formula  space group  system  theory  remark  result
dried amorphous SiO2, with strained, exposed Si and 1.4 free OH per nm²  -  N atom (in C4H12NSi; bonded to 2 C and Si; accepting an H bond from O) of reacted SiH2(NEt2)2 (split into C4H12NSi (on O) and C4H10N (on Si)), coverage 0.69 per nm²  HSE06 ΔSCF on r2SCAN+rVV10 geometries  not checked against measurements; one small patch, and a learned potential made the glass; the surface is metastable, as it has a lower form; other products may be lower  core-level N 1s binding-energy shift (relative to N bonded to 2 C and Si in gaseous SiH2(NEt2)2) 0.65 eV
Si3N4/Si(111) interface  -  N atom (bonded to 3 Si at 1.62 to 1.75 Å; 5.5 Å into the amorphous Si3N4 from the interface) in a stack  PBEsol ΔSCF on HSE06 geometries  atoms' shifts narrowly missed their lab check; one small model of the interface  ΔBE(N 1s) vs. the amorphous Si3N4 interior mean 0.05 eV; initial-state ΔBE(N 1s) vs. mean line in the a-Si3N4 interior -0.09 eV; N 1s final-state shift vs. the mean BE inside the a-Si3N4 layer 0.14 eV
diamond cubic Si  Fd-3m  C on Si's site next to N on Si's site, charge -1, atom: N with 3 Si at 1.83 Å, part of the defect  HSE06 ΔSCF on r2SCAN geometries  such values missed their lab check; one k-point can split like atoms by about 0.3 eV  N 1s XPS chemical shift vs. N on the Si site (q = -1) 0.30 eV
bare W(110)  -  N atom (bonded to 2 C and Si, and to W of the surface; one of 2 alike) of intact adsorbed SiMe2(NMe2)2, coverage 0.88 per nm²  r2SCAN ΔSCF on r2SCAN+rVV10 geometries  not checked against measurements; at best metastable, as a reacted form is lower  vacuum-referenced N 1s binding-energy shift (work function of the adsorbate-free surface added) vs. gas-phase SiMe2(NMe2)2 (N bonded to 2 C and Si) 1.13 eV; initial-state part of the N 1s shift (relative to N bonded to 2 C and Si in gaseous SiMe2(NMe2)2, after adding the adsorbate-free surface's work function) 3.55 eV; final-state (screening) part of the N 1s shift (relative to N bonded to 2 C and Si in gaseous SiMe2(NMe2)2, after adding the adsorbate-free surface's work function) -2.42 eV
monoclinic HfO2(010) between TiN(001) electrodes with 3.7 more O per nm²  -  N atom (bonded to 4 Ti at 1.94 to 2.32 Å and 1 La at 2.34 Å; bonded to the added La; in the electrode's outer plane) at La on Ti's site (0.5 Å outside the electrode's outer plane) in a stack  LAK ΔSCF on r2SCAN geometries  atoms' shifts narrowly missed their lab check; one small model of the interface  N 1s chemical shift relative to the same atom in the absence of the defect -0.56 eV
amorphous HfO2 surface at a coverage of 6.7 OH per nm²  -  N atom (bonded to 2 C and Zr; one of 2 alike) of intact adsorbed Zr(NMe2)4, adsorbate coverage of 0.84 per nm²  HSE06 ΔSCF on r2SCAN+rVV10 geometries  not checked against measurements; one small patch, and a learned potential made the glass; at best metastable, as a reacted form is lower; a bond of the surface opens  N 1s binding energy shift with respect to N bound to 2 C and one Zr in gas-phase TDMAZr -0.66 eV
beta-Si3N4  #176  N_i, charge -1, on the N site with 3 Si at 1.73 to 1.74 Å, atom: N with 3 Si at 1.67 to 1.74 Å, 2.3 Å from the defect  PBEsol ΔSCF on r2SCAN geometries  such values missed their lab check  N 1s core-level shift relative to the same site in the perfect crystal -1.00 eV; N 1s core-level binding energy shift relative to the average over N sites in the perfect crystal -1.29 eV
Si3N4 on polar-face GaN  -  N atom (bonded to 1 H at 1.03 Å, 2 Si at 1.83 to 1.88 Å and 1 Ga at 1.99 Å; 3.0 Å from the defect's centre; 1.0 Å into the amorphous Si3N4 from the interface at the Ga face (0001) of GaN) at an N vacancy (charge -1; 3.7 Å into the amorphous Si3N4 from the interface at the Ga face (0001) of GaN) in a stack  HSE06 ΔSCF  atoms' shifts narrowly missed their lab check; one small model of the interface; includes a wider rearrangement of the stack; atoms move off their sites; includes this model's interface dipole  N 1s core-level shift relative to the mean binding energy inside defect-free GaN 0.94 eV